formula & space group & functional & remark & net moment [μB per atom] \\
\hline
K7TbTe2 & R-3m & r2SCAN+rVV10 & 4f moments left out & 0.0 \\
elpasolite Rb2NaNiF6 & - & r2SCAN+U & - & 0.3 \\
Pb2BrCl3 & Pmn2_1, orthorhombic & r2SCAN+rVV10 & - & 0.0 \\
AgPbAsSe3 & Cm & r2SCAN+rVV10 & - & 0.0 \\
TlCdCl3 & P4/mmm & r2SCAN+rVV10 & - & 0.0 \\
Y2ZrO5 & P21/m & DFT (r2SCAN) & - & 0.0 \\
In2AlAs3 & I-4m2 & r2SCAN+rVV10 & - & 0.0 \\
NaLa2NbO6 & P2_1/c, monoclinic & hybrid DFT (HSE06) & - & 0.0 \\
Tl2PbF6 & Fm-3m, cubic & r2SCAN+rVV10 & - & 0.0 \\
BaZnSb2 & I4/mmm, tetragonal & DFT (r2SCAN) & - & 0.0 \\
LiAgY2Te4 & P3m1, trigonal & hybrid DFT (HSE06) & - & 0.0 \\
Rh3Tl2Pb & P-6m2, hexagonal & DFT (r2SCAN) & - & 0.0 \\
Cs2KAgO2 & Pnnm & r2SCAN+rVV10 & - & 0.0 \\
CsScO2 & Cmce, orthorhombic & DFT (r2SCAN) & - & 0.0 \\
BaSi3P2Se4 & C2, monoclinic & r2SCAN+rVV10 & - & 0.0 \\
Sb4Si3S12 & P-43m, cubic & DFT (r2SCAN) & - & 0.0 \\
SrBe2Si2 & I4/mmm, tetragonal & DFT-PBE & - & 0.0 \\
RbTaMoO6 & Ima2 & DFT (r2SCAN) & - & 0.0 \\
SrSeO3 & P2_1/c, monoclinic & DFT-PBE & - & 0.0 \\
K4Ra2PbAs4 & P63cm & r2SCAN+rVV10 & - & 0.0 \\
La2NbReN6 & R3, rhombohedral & DFT (r2SCAN) & - & 0.0 \\
LaPtAu & P-62m, hexagonal & r2SCAN+rVV10 & - & 0.0 \\
alpha-ZrNI & Pmmn, orthorhombic & r2SCAN+D3 & - & 0.0 \\
Li2EuSb2 & P4/nmm, tetragonal & DFT-PBE & - & 0.0 \\
Ba2MnUO6 & Fm-3m, cubic & DFT (r2SCAN) & - & 0.5 \\
CsMg6Se6Br & Imm2, orthorhombic & r2SCANh & - & 0.0 \\
LiMnWCl6 & P312, trigonal & DFT (r2SCAN) & the magnetic order is undecided & 0.0 \\
SrAg2TiSe4 & I222, orthorhombic & HSEsol & - & 0.0 \\
LiFe2OsO6 & R3, rhombohedral & hybrid DFT (HSE06) & - & 0.3 \\
Tl2Mg3Te4 & Ibam, orthorhombic & r2SCAN+rVV10 & - & 0.0 \\
CeThP2 & P4/mmm, tetragonal & DFT-PBE & - & 0.2 \\
NdCrOS & P4/nmm & DFT (r2SCAN) & 4f moments left out & 0.0 \\